Computed values

isolated (10-10)-oriented La2O3 film with 4 cation layers, taken from the hexagonal P-3m1 structure, 3.9 × 3.9 × 6.1 Å cell setting, 2×1 lateral supercell, uptake of 2 H2O per 48 Å² of each surface / r²SCAN on r²SCAN+rVV10 geometries (remark: not checked against measurements) / ΔE relative to bulk P-3m1 hexagonal phase and free H2O (0 K) -11.4 meV per cation